DFT results

- RbSbTe₂ [R3m]: DFT (PBEsol) volume 36.4 Å³ per atom
- Pb₃SnSe₄, thin film exposing the (110) face, approximately 12 Å thick, {100} in cubic notation: hybrid DFT (HSE06) computed smallest direct gap 1.158 eV
- Ag₂Al [Cm]: r²SCAN+SOC density of states within about 0.4 eV of the Fermi level 0.261 states/eV per atom
- Ca₅MgS₆ [C2/m], (010)-oriented surface, 17.7 Å thick layer: r²SCAN+D4 electron affinity 1.82 eV
- BaZn₂AlGe [I4mm], (100)-oriented surface, 13.3 Å thick layer: r²SCAN+SOC density of states within about 0.2 eV of the Fermi level 0.362 states/eV per atom
- Y₆CSe₃S₂ [C2/m]: PET-MAD-S 1.6 (machine-learned potential) energy of formation -1.97 eV per atom
- Ti2V2Mn [I4/mmm], (101) surface, 11.8 Å film: DFT (LDA) (remark: doubtful: it includes the strain energy of another functional's geometry) surface energy 2.73 J/m²
- Hf2Ta4NbC7 [I4mm]: PET-MAD-S 1.6 (machine-learned potential) energy of formation -0.85 eV per atom
- Ga₂Al₄P₃As₃ [Pmm2], point defect V(Al)⁰ (site 2 of 4), simulation box of 24 atoms: DFT (PBEsol) computed widest gap near the Fermi level 1.077 eV, computed gap between filled and empty levels 0.000 eV
- Pd₆InSn [P6̄m2]: DFT (r2SCAN) energy of formation -0.48 eV per atom
- Hf2AgAuCu8 [P-4m2]: DFT (r2SCAN) density 11.87 g/cm³, mean distance to the nearest neighbour 2.569 Å, mean distance from Au to its 16 nearest neighbours 2.889 Å, mean distance from Ag to its 16 nearest neighbours 2.889 Å
- Nb₂Cr₃Mo [R3̄m]: optB88-vdW density of states within about 0.4 eV of the Fermi level 1.190 states/eV per atom